[B3LYP-D4/C-PCM with no outer waters] [Ti(C₂O₄)₂(OH)₂]2− in water, distorted octahedral, singlet, ligand bound by 4 carboxyl O; ligand, in any protonation state: oxalate: highest harmonic wavenumber = 3798 cm-1
[rev-vdW-DF2] freestanding SnO monolayer with two adjacent O vacancies in the same O plane (remark: not checked against measurements): formation energy when neutral (from O2 gas) = 7.79 eV, formation energy when neutral (Sn-rich) = 2.54 eV, formation energy when neutral (O-rich) = 7.79 eV
[PBE0-D3(BJ)/SMD//B3LYP-D4] Si–O bond cleavage in Si(OH)₂F-OSi(OH)₃ (a cluster model of SiO₂) by HF₂⁻ in aqueous solution, associative attack at 1 molar etchant, with 3 more water molecules included explicitly (remark: this method missed its lab check): Gibbs energy barrier at 25 °C (largest rise from the reactants or any minimum reached first) = 49.2 kJ/mol, log10 of the Eyring rate per bond in s⁻¹ (25 °C, 1 mol/L of etchant) = 4.2
[optB86b-vdW on r2SCAN geometries] cubic Nb (Im3̄m, #229), vacancy-mediated cobalt diffusion, on the Nb sublattice, in a pair with one Nb vacancy (remark: not checked against measurements): migration barrier (in all three dimensions) = 1.54 eV, top of the highest hop in which the guest moves (above the lowest guest-vacancy pair) = 1.54 eV, solute-vacancy binding energy (positive if they attract) = 0.32 eV
[HSE06 (relaxed in HSE06)] H interstitial in amorphous In-Ga-Zn-O (In:Ga:Zn = 2:3:1), EF at the CBM, referenced to ½H₂ (remark: a learned potential made the glass; not checked against measurements; some of its traps are shallow in r2SCAN, and may ionise in a larger cell): standard deviation over sites of the formation energy (charge -1) = 0.46 eV
[GGA-PBEsol] interstitial H at the coincidence interface of C54 TiSi2(001) with bcc Ta(110), 1.18 nm²/solute atom, surface cells 6:15, twist θ = 10.7°, ε(Ta) = 1.6% and 0.2%, a < b < c (remark: the same calculation in r2SCAN missed its lab check; an idealized interface, with no sites tried inside the Ta; the conductor would break within itself first): Rice-Wang change in the work of separation per solute atom (negative if embrittling) (solute on the TiSi2 fracture surface) = 0.11 eV
[r2SCAN+rVV10//rev-vdW-DF2] the reaction cyclo[CH(CH2CH3)CH2CH2CH2CH2CH2]* → cyclo[C(CH2CH3)CH2CH2CH2CH2CH2]* + H* on Ru(10-15) (remark: not checked against measurements): reaction energy (each species adsorbed separately) = -0.25 eV
[r²SCAN] low-density a-InGaZnO₄ (ρ = 4.75 g/cm³), O atom (bonded to 2 Ga and 1 Zn; 3.94 Å from the defect) at interstitial H (charge -1; as a hydroxyl; nearest metals Zn at 2.6 Å, In at 2.8 Å, In at 2.8 Å, Zn at 2.9 Å and Zn at 3.1 Å) (remark: not checked against measurements; a learned potential made the glass; it may ionize in a larger cell; metals trap two of the electrons, and in HSE06 such forms are almost never as stable as charge +1; without the cell's charged background, about 0.2 eV higher per unit of positive charge; with the core hole its sign may differ): initial-state O 1s binding-energy shift (relative to its element's mean in the defect-free film) = 0.48 eV, initial-state O 1s binding-energy shift (relative to the same atom without the defect) = -0.13 eV
[r2SCAN molecular dynamics] Mo(110), with half a layer of O in threefold hollows (2×1), one impact of a neutral 25 eV Ar atom, incident along the normal, aimed at a point 0.1 Å from the highest Mo atom, on a line that passes 1.77 Å from O 1.1 Å above the top and 1.78 Å from O 1.1 Å above the top, slab at 0 K, depths below the host's highest atom, negative above it (remark: one trajectory, not a mean): kinetic energy of the projectile (at 41.1 fs) = 7.21 eV, kinetic energy of the projectile (at 51.9 fs) = 8.04 eV, kinetic energy of the projectile (at 62.2 fs) = 8.20 eV, kinetic energy of the projectile (at 72.6 fs) = 8.21 eV, kinetic energy of the projectile (at 93.2 fs) = 8.24 eV, kinetic energy of the projectile (at 103.5 fs) = 8.25 eV
[r2SCAN+rVV10] H/Si(001)-(2×1), band of the Si-H stretch of SiH2 bonded to two Si (the higher in wavenumber of 2 such; one mode per cell) at the reacting site before the step H* + H* → H2(g) (with one atom from each of two neighbouring top atoms that aren't dimerised (SiH-H and GeH-H); each site atom also has an outer H), simulation cell of 2.4 nm²: harmonic wavenumber = 2199 cm-1, anharmonic wavenumber (Morse estimate) = 2120 cm-1, harmonic wavenumber with D in place of H = 1584 cm-1
[vdW-DF2] MoCl₅ on the bare RuAl(110) surface, coverage 1.00 per nm², reacted: split into MoCl4 (on Al and Ru) and Cl (on Al and Ru), 1 Mo-Cl bond opened (remark: the same calculation in r2SCAN+rVV10 missed its lab check; other products may be lower): reactive adsorption energy from the gas (negative if exothermic) = -3.97 eV
[HSE] Ge dangling bond with two Ge and one Si back-bond near the SiO₂/Si₀.₂₅Ge₀.₇₅(001) interface, the Si₀.₂₅Ge₀.₇₅ relaxed, depth in Si₀.₂₅Ge₀.₇₅ = 0.5 Å, relative to interface 2 (remark: one site in one model; this method failed its lab check on Si and SiC): transition level above valence band of Si0.25Ge0.75 (0/-1) = 0.01 eV
[r2SCAN+rVV10] polar orthorhombic (Pca21) Hf0.5Zr0.5O2 with Mn on 6.25% of the cation sites and compensating vacancies on 3.12% of the O sites, stress-free, one quasi-random Hf15Zr15Mn2O62 cell, single domain, axis 1 the long one and 3 along the polarization as counted from fluorite (remark: not checked against measurements): piezoelectric constant d33 = -1.6 pm/V, piezoelectric constant d31 = -1.7 pm/V, piezoelectric constant d32 = -2.9 pm/V, piezoelectric constant d15 = -2.1 pm/V, piezoelectric constant d24 = 7.6 pm/V, piezoelectric constant d33,f of a clamped film (along c) = -3.14 pm/V
[HSE] polar orthorhombic (Pca21) ZrO2 with Se on 1.56% of the anion sites, Zr₃₂O₆₃Se supercell, zero stress: mean static permittivity (at fixed strain) = 25.7, static permittivity along the long axis a (at fixed strain) = 21.9, static permittivity along b (at fixed strain) = 27.8, static permittivity along the polar axis c (at fixed strain) = 27.4
[r2SCAN on HSE06 geometries] monoclinic HfO₂ (P2₁/c, #14), Bᵢ center, charge 0, spin 1/2, about C1 symmetry, nucleus: Hf with 7 O at 2.06 to 2.36 Å and 1 B at 2.39 Å, 2.39 Å from the atom with the most spin (remark: hardly checked against measurements for such a metal; this charge is never the stable one; the orbital term is left out, and may be large; the isotropic part lacks core polarization): isotropic ¹⁷⁷Hf hyperfine coupling a = -30.9 MHz, axial ¹⁷⁷Hf hyperfine coupling b (A∥ = a + 2b) = -0.92 MHz
[scalar-relativistic LDA] two-atom system of uncharged Ta and Re in free space, ΔE = E_pair − ΣE_atom, lowest electronic state identified (remark: not checked against measurements): interaction energy (0.45 Å apart) = 7222.9 eV, interaction energy (0.5 Å apart) = 5072.5 eV, interaction energy (0.6 Å apart) = 2561.7 eV, interaction energy (0.7 Å apart) = 1375.0 eV, interaction energy (0.8 Å apart) = 771.8 eV, interaction energy (0.9 Å apart) = 443.2 eV
[ωB97M-V/C-PCM//B3LYP-D4] the aqueous cleavage of the Ge-Ge bond of Ge(SiH3)2(OH)-GeH3 (a cluster model of SiGe) by HF2⁻, 3 further explicit waters, etchant at 1 mol/L, an alternative to the lowest path found, direct path with no adduct (remark: this method missed its lab check; ωB97M-V's barriers for Ge and SiGe are far above those from measured etch rates): Gibbs energy barrier at 25 °C (largest rise from the reactants or any minimum reached first) = 146.0 kJ/mol
[rev-vdW-DF2//r2SCAN+rVV10] adsorbate-free InP(110), reaction AsH2C(CH3)3(g) → AsHC(CH3)3* + H* (dissociative adsorption; AsHC(CH3)3 goes to the In atom and H to the P atom) at two bonded surface atoms (bare In and bare P), simulation cell of area 1.47 nm² (remark: r2SCAN+rVV10 missed its lab check on barriers): activation barrier (from the adsorbed state) = 1.04 eV, transition-state energy (relative to the separated reactants) = 0.17 eV, reverse barrier = 1.20 eV
[r2SCAN-D4/SMD//B3LYP-D4] Si-C bond breaking by F⁻(aq) in SiCN modeled as a Si(NH₂)₃-CH₂SiH₃ cluster, associative attack at 1 molar etchant, with 3 more water molecules included explicitly (remark: this method missed its lab check): Gibbs energy of the reactant complex relative to the separated reactants (25 °C) = 20.5 kJ/mol, Gibbs energy of the first transition state relative to the separated reactants (Si-F forms, 25 °C) = 65.1 kJ/mol, Gibbs energy of the intermediate relative to the separated reactants (adduct, 25 °C) = 49.4 kJ/mol, Gibbs energy of the second transition state relative to the separated reactants (Si-C breaks and H transfer, 25 °C) = 136.8 kJ/mol, Gibbs energy of the product complex relative to the separated reactants (25 °C) = -54.8 kJ/mol
[LAK ΔSCF on r2SCAN geometries] amorphous In-Ga-Zn-O (In:Ga:Zn = 1:3:6), O atom (neighbours Ga at 1.82 Å (which has 4 O), Ga at 1.87 Å (4 O), Zn at 2.01 Å (4 O); 2.41 Å from the defect) at interstitial H (charge -1; as H on metal; nearest metals Ga at 1.7 Å, Zn at 1.8 Å, Ga at 2.2 Å, Ga at 2.6 Å and In at 3.5 Å) (remark: not checked against measurements; a learned potential made the glass; usually not the lowest form at this charge; without the cell's charged background, about 0.2 eV higher per unit of positive charge): core-level O 1s binding-energy shift (relative to its element's mean in the defect-free film) = 0.15 eV
[r²SCAN] wurtzite-type AlN with lanthanum substituted on 33.3% of the cation sites, (0001)-oriented film at -3% biaxial strain, single Al₃₂La₁₆N₄₈ special quasirandom structure, monodomain (remark: the same calculation in r2SCAN+rVV10 missed its lab check; functionals disagree widely): piezoelectric constant d33,f of a clamped film (along its normal) = 0.27 pm/V
[B3LYP-D4/C-PCM with 12 explicit outer waters] aqueous [Bi(C3H4N2)(H2O)7]³⁺, dodecahedral, singlet, ligand bound by 1 ring N, protonated at ring N; ligand, in any protonation state: imidazole: mean bond length from Bi to the ligand's ring N = 2.409 Å, mean bond length from Bi to water = 2.581 Å, number of hydrogen bonds donated to the outer waters = 14, number of hydrogen bonds accepted from the outer waters = 4
[r²SCAN] Σ13[001](320) symmetrical tilt grain boundary in body-centered cubic iron (remark: r2SCAN probably overstates its magnetism; may depend on the cell's size): radius of the largest interstitial hole, to the nearest nucleus = 2.03 Å
[optB88-vdW//rev-vdW-DF2] CH2CHCH2 adsorbed on Si-terminated NiSi2(111) (remark: the same calculation in rev-vdW-DF2 missed its lab check): formation energy (against CH4(g) and H2(g)) = 2.13 eV